crystal  system  theory  remark  result
the reaction H2O* → OH* + H* on Ir(111) precovered with 1.9 hfac per nm²  1.61 nm² cell, hfac: hexafluoroacetylacetonate  RPBE//rev-vdW-DF2  the layer rearranges into a higher form than its reference, and a lower one may exist; the reactant is unbound in this method, so this means little  activation energy (Ea) relative to the adsorbed reactant state 1.03 eV
reaction Rh(PF3)* → Rh* + PF3* on Al/Rh-terminated RhAl(110) precovered with 4.0 Al(CH3) per nm²  cell cross-section 1.01 nm^2  r2SCAN+rVV10//rev-vdW-DF2  the same calculation in rev-vdW-DF2 missed its lab check on clean surfaces' barriers  activation energy (Ea) relative to the adsorbed reactant state 1.01 eV; reverse barrier height, Eb,rev, from products at infinite separation on the surface 1.32 eV; difference in gas-referenced transition-state energy between the covered and clean surfaces (covered − clean) -1.25 eV
the reaction Rh(CH2CHCH2)(CO)2* → Rh(CH2CHCH2)(CO)* + CO* on Rh(211) precovered with 7.5 O per nm²  1.07 nm² cell  RPBE//rev-vdW-DF2  the layer rearranges into a higher form than its reference, and a lower one may exist  activation energy (Ea) relative to the adsorbed reactant state 0.23 eV; transition-state level on the energy profile, with the gas-phase reactant as zero 0.03 eV
the reaction CF* → C* + F* on Ru(0001) precovered with 3.9 O per nm²  1.02 nm² cell  r2SCAN+rVV10//rev-vdW-DF2  the same calculation in rev-vdW-DF2 missed its lab check on clean surfaces' barriers  activation energy (Ea) relative to the adsorbed reactant state 1.15 eV; reverse barrier height, Eb,rev, from products at infinite separation on the surface 1.40 eV; difference in gas-referenced transition-state energy between the covered and clean surfaces (covered − clean) 0.88 eV
Ni(CH3N(CH3)CH2CHN(CH3)CH3)Cl2(ad) → NiCl2(ad) + CH3N(CH3)CH2CHN(CH3)CH3(ad) on NiAl(110) (Al/Ni termination)  -  rev-vdW-DF2  this method missed its lab check  activation energy (Ea) relative to the adsorbed reactant state 0.36 eV
AlH2(N(CH3)3)* → AlH(N(CH3)3)* + H* on Al/Ru-terminated RuAl(110)  -  RPBE//rev-vdW-DF2  -  activation energy (Ea) relative to the adsorbed reactant state 0.00 eV
dissociation of adsorbed N2H4 into 2 adsorbed NH2 on Mo(321) with 12.6 preadsorbed NH per nm²  cell cross-section 1.11 nm^2  r2SCAN+rVV10//rev-vdW-DF2  the same calculation in rev-vdW-DF2 missed its lab check on clean surfaces' barriers; the barrier may be too high, as the path starts above the reactants' lowest state  activation energy (Ea) relative to the adsorbed reactant state 0.59 eV; reverse barrier height, Eb,rev, from products at infinite separation on the surface 4.90 eV; difference in gas-referenced transition-state energy between the covered and clean surfaces (covered − clean) 1.20 eV
reaction Hf(N(CH3)2)3(NH2)(Cp)* → Hf(HN(CH3)2)(N(CH3)2)2Cp(NH)* on Hf/N-terminated HfN(100)  -  rev-vdW-DF2  this method missed its lab check; a much lower path may exist  activation energy (Ea) relative to the adsorbed reactant state 1.91 eV
Al(CH3)2ClI* → Al(CH3)2Cl* + I*, Al/Cu-terminated θ-CuAl2(101)  -  RPBE//rev-vdW-DF2  -  activation energy (Ea) relative to the adsorbed reactant state 0.26 eV
CH3CH(CH3)O(a) → CH3CHCH3(a) + O(a) on Ti5Si3(0001)-Si/Ti  -  rev-vdW-DF2  this method missed its lab check; the program warned about an electronic state  activation energy (Ea) relative to the adsorbed reactant state 0.70 eV
reaction N2* → 2 N* on Si-terminated NbSi2(10-12) precovered with 5.9 N per nm²  cell cross-section 1.53 nm^2  RPBE//rev-vdW-DF2  the surface itself rearranges; the layer rearranges into a lower form than its reference; counts from the reactant's rearranged layer; the reactant is unbound in this method, so this means little  activation energy (Ea) relative to the adsorbed reactant state 0.83 eV
cleavage of MoOCl4* into MoCl4* + O* on a tetragonal MoSi2(112) slab terminated by Si and pre-covered by 3.2 N(CH3)2 per nm²  cell cross-section 1.24 nm^2  rev-vdW-DF2  this method missed its lab check on clean surfaces' barriers; only an estimate, as no saddle converged  activation energy (Ea) relative to the adsorbed reactant state 0.00 eV; transition-state level on the energy profile, with the gas-phase reactant as zero -2.59 eV
the reaction Si2H6* → SiH3SiH2* + H* on Ni/Si-terminated NiSi(010) (axes b < a < c)  -  optB88-vdW//rev-vdW-DF2  the same calculation in rev-vdW-DF2 missed its lab check; an adsorbate has partly split; further bonds break past the saddle  activation energy (Ea) relative to the adsorbed reactant state 0.26 eV
H transfer to the surface (SiH3CH3* → SiH2CH3* + H*) on the Si-terminated CoSi2(111) slab with a preadsorbed Co layer of 5.4 atoms nm⁻²  cell cross-section 1.12 nm^2  rev-vdW-DF2  this method missed its lab check on clean surfaces' barriers; an adsorbed state may be short-lived; it may split as it lands; the saddle has no imaginary mode on a rigid slab  activation energy (Ea) relative to the adsorbed reactant state 0.00 eV
the reaction Al(CH3)F2* → AlF2* + CH3* on Pt(111)  -  RPBE//rev-vdW-DF2  a bond is so stretched that an adsorbate may be little more than its pieces  activation energy (Ea) relative to the adsorbed reactant state 0.04 eV